Calculated properties

Formula & System & Theory & Remark & ⁶⁷Zn isotropic hyperfine interaction A$_{iso}$ [MHz] & ⁶⁷Zn anisotropic hyperfine constant b (A∥ = a + 2b) [MHz] \\
\hline
ZnO & nitrogen at an interstitial site, charge 0, spin 1/2, about Cs symmetry, nucleus: Zn with 1 N at 1.94 Å and 3 O at 1.97 to 1.99 Å, 1.94 Å from the atom with the most spin & PBEsol on HSE06 geometries & the isotropic part lacks core polarization & -26.1 & -2.46 \\